Simulation summary

| Crystal | Symmetry | Case | Theory | Remark | Result |
|---|---|---|---|---|---|
| PdAu₃Cu₂In₃ | P6̄2m | neutral Cuᵢ defect, 27-atom cell | PBEsol | - | D(E) averaged from about 0.4 eV below to about 0.4 eV above E_F 0.306 states/eV per atom |
| Pb2GeO4 | Fddd | - | HSE06 | - | atomic volume 17 Å³/atom |
| ScZrZn2 | Cmcm | - | PBEsol | - | lowest q = 0 optical phonon frequency ν_opt (minus sign if imaginary) 57.67 cm-1 |
| Sr₂MnO₃F(100) slab | P4/nmm | 5.7 Å film | r2SCAN+rVV10 | not the ground state | calculated bandgap energy 0.0 eV |